DFT results

r2SCAN gives yavapaiite-type BaHf(PO4)2 a bulk modulus of 63 GPa.
PBEsol gives CaCu4Sn (F-43m) a bulk modulus of 103 GPa.
r2SCAN+rVV10 predicts that YAcS3 (Pnma) has a bulk modulus of 72 GPa.
r2SCAN+U predicts that CoVO4 (Imma) has a bulk modulus of 192 GPa.
r2SCAN predicts that Zr2CTe (P63/mmc) has a bulk modulus of 142 GPa.
r2SCAN+U gives LiCaMnV2(PO4)3 (Cc) a bulk modulus of 109 GPa.
r2SCAN+U gives PtMoO4 (I-4) a bulk modulus of 27 GPa.
r2SCAN gives B37N35 (Pm) a bulk modulus of 117 GPa.